Computed values

MgCu4S3Te2 (space group R3m) | PBEsol | min. optical phonon freq. at Γ (imag. as negative): 14.19 1/cm
NaCuHgSnSe4 (space group I-4), (110) biaxial strain, ε = -2.4% | r²SCAN | min. optical phonon freq. at Γ (imag. as negative): 27.10 1/cm
Sc3Rh2In3 (space group P-62m) | PET-OMAD-S (machine-learned potential) | min. optical phonon freq. at Γ (imag. as negative): 100.1 1/cm
CuInSn2O6 (space group R3) | MACE-MPA-0 (machine-learned potential) | min. optical phonon freq. at Γ (imag. as negative): 78.98 1/cm
ScRuNiIn (space group F-43m) | LDA | min. optical phonon freq. at Γ (imag. as negative): 169.7 1/cm
Si2CN4 (space group Aea2) | PBEsol | min. optical phonon freq. at Γ (imag. as negative): 94.54 1/cm | ⟨ε∞⟩: 3.567 | directionally averaged long-wavelength refractive index: 1.889
Sr2Cu3Sn (space group R-3m) | PBEsol | min. optical phonon freq. at Γ (imag. as negative): -32.64 1/cm
MAX-phase Ta2GaC, (0001) biaxial strain, ε = -2.4% | SevenNet-l3i5 (machine-learned potential) | min. optical phonon freq. at Γ (imag. as negative): 44.86 1/cm